Computed values

Formula  Space group  System  Theory  Remark  Result
monoclinic ZrO2  No. 14  F_O–Nb_Zr pair, charge 0, spin 1, on the O site with 3 Zr at a mean 2.09 Å, about C1 symmetry, nucleus: Nb with 6 O at 2.09 to 2.28 Å and 1 F at 2.22 Å, part of the defect and with the most spin  DD-PBE0 on HSE06 geometries  transition-metal guests' couplings missed their lab check; much of the isotropic part may be the PAW potential's error; the PAW potential put a test molecule's isotropic part far off; the orbital term is left out, and may be large  isotropic hyperfine parameter a(⁹³Nb) -257 MHz
monoclinic HfO2  No. 14  C_O–Nb_Hf pair, charge 0, spin 1/2, on the O site with 4 Hf at a mean 2.20 Å, about C1 symmetry, nucleus: Nb with 6 O at 1.95 to 2.30 Å and 1 C at 2.00 Å, part of the defect, 2.0 Å from the atom with the most spin  PBEsol on HSE06 geometries  transition-metal guests' couplings missed their lab check; this charge is never the stable one  isotropic hyperfine parameter a(⁹³Nb) -29.2 MHz; anisotropic hyperfine constant b of ⁹³Nb (A∥ = a + 2b) 6.19 MHz